Compound & Space group & Case & Functional & Remark & Result \\
\hline
CdZn$_{3}$SeTe$_{3}$ & R3m & In$_\text{Cd}$, 1 in 4 & BEEF-vdW & - & energy of substitution 0.86 eV \\
CsRbPbCd$_{2}$Se$_{4}$ & Cm & - & PET-OMAD-S+D3(BJ) (machine-learned potential) & - & polycrystalline transverse sound velocity 1.631 km/s; Debye temperature Θ$_{D}$ from the average sound velocity 175.4 K \\
CdGa4O7 & C2/c & neutral Ga vacancy (site 2 of 2), 24-atom cell & HSE06 hybrid DFT & - & calculated widest band gap in the vicinity of the Fermi level 2.479 eV; calculated electronic gap between occupied and empty levels 2.479 eV; total magnetization of the cell 3 μ_B; max. atomic spin moment m$_{s}$ 0.820 μ_B \\
Pd$_{12}$AgSn$_{3}$ intermetallic & P4/mmm & In$_\text{Sn}$ (site 1 of 2), 1 in 6 & optPBE-vdW & doubtful: it includes the strain energy of another functional's geometry & energy of substitution 0.19 eV \\
strontium palladium silver antimonide Sr$_{2}$PdAg$_{3}$Sb$_{4}$ & P$\bar{4}$m2 & - & HSE06 hybrid DFT & - & bulk modulus K 60 GPa \\
Ni$_{5}$Cu$_{4}$ intermetallic & I4/mmm & (0 0 1) surface plane, 3.5 Å film & HSE06 hybrid DFT & doubtful: the cells may be in different spin or electronic states, so their differences needn't come from the stated change & N(E) within ~0.2 eV of E$_{F}$ 0.157 states/eV per atom; spin polarisation in the vicinity of the Fermi level 13.54 %; max. atomic spin moment m$_{s}$ 0.898 μ_B \\
tin silicide SnSi$_{6}$ & C2/m & V$_\text{Si}$ (q = 0) (site 4 of 6), 42-atom cell & HSE06 hybrid DFT & - & calculated electronic gap between occupied and empty levels 0.000 eV; max. atomic spin moment m$_{s}$ 0.025 μ_B \\
lanthanum palladium germanide LaPd$_{2}$Ge & Pnma & Cu$_\text{Pd}$, 1 in 16 & r2SCAN+SOC & doubtful: it includes the strain energy of another functional's geometry & energy of substitution 1.06 eV \\
CaRh3Ge2 & P6/mmm & - & HSEsol & - & calculated VBM–CBM gap 0.00 eV \\
Pd$_{8}$SbTe$_{2}$ & C2/m & (1 0 0) surface plane, 14.2 Å film & optPBE-vdW & doubtful: it includes the strain energy of another functional's geometry & specific surface energy 0.61 J m⁻² \\
Fe$_{3}$Co$_{2}$Ga intermetallic & C2/m & - & MACE-MPA-0 (machine-learned potential) & - & enthalpy of formation -0.08 eV per atom \\
Ba$_{3}$Mg$_{4}$La intermetallic & P4/mmm & (1 1 0) surface plane, 11.7 Å film & r2SCAN meta-GGA & - & work function Φ 2.52 eV \\
RbKAu$_{2}$ intermetallic & Amm2 & (1 1 0) surface plane, 10.0 Å film & MGGAC & - & E$_{vac}$ − E$_{CBM}$ 2.45 eV \\
Na$_{2}$LaSbTe$_{4}$ & P2/m & - & DFT-LDA & - & average volume per atom 31.5 A^3/atom \\
Ni$_{2}$SbTe$_{3}$ & P$\bar{3}$m1 & Mn$_\text{Ni}$ (next to 6 Te), 1 in 12 & HISS & - & spin polarisation in the vicinity of the Fermi level 20.61 %; total magnetization of the cell 7.187 μ_B; max. atomic spin moment m$_{s}$ 4.545 μ_B \\
cesium zinc arsenide CsZnAs & C2/m & Si$_\text{As}$, 1 in 12 & GGA-PBEsol & doubtful & total magnetization of the cell 0.186 μ_B; max. atomic spin moment m$_{s}$ 0.016 μ_B \\
platinum & - & (3 1 1) surface plane, 4.7 Å film & r2SCAN meta-GGA & - & average nearest-neighbour interatomic distance 2.518 Å; distance between the top and bottom atomic planes of the slab 2.814 Å; separation of the closest pair of atoms 2.518 Å \\
Ti$_{5}$WGe$_{2}$Si$_{2}$ & Cmmm & (0 1 0) surface plane, 6.5 Å film & r2SCAN meta-GGA & - & specific surface energy 1.35 J m⁻² \\
Sc$_{4}$Co$_{2}$Au intermetallic & R$\bar{3}$m & (0001) surface plane, 7.1 Å film & GGA-PBEsol & - & specific surface energy 1.27 J m⁻² \\
scheelite-type strontium molybdate(VI) & I4$_{1}$/a & Gd$_\text{Sr}$, 1 in 4 & SCAN+rVV10 & - & total magnetization of the cell 8 μ_B; max. atomic spin moment m$_{s}$ 6.852 μ_B \\
Hf$_{2}$TiSiGe & Pmc2$_{1}$ & - & HSE06 hybrid DFT & - & calculated VBM–CBM gap 0.00 eV \\
SrPdGa intermetallic & P$\bar{6}$2m & - & PET-OMAD-S (machine-learned potential) & - & average volume per atom 21.3 A^3/atom \\
Sc3ZnAl2 & P4/mmm & - & GGA-PBEsol & - & single-crystal elastic constant C33 99.61 GPa; single-crystal elastic constant C44 89.72 GPa; Poisson's ratio (Hill) 0.253; polycrystalline longitudinal elastic wave velocity v$_{l}$ 6.236 km/s; polycrystalline transverse sound velocity 3.584 km/s; Debye temperature Θ$_{D}$ from the average sound velocity 448.0 K \\
scandium ruthenium germanide ScRu$_{2}$Ge$_{2}$ & I4/mmm & Ga$_\text{Ge}$, 25% Ga & r2SCAN meta-GGA & - & a 4.217 Å; unit cell dimension c 9.522 Å; average bond length at the dopant site (5 nearest neighbors) 2.432 Å; lattice volume change on a per-atom basis 0.610 % \\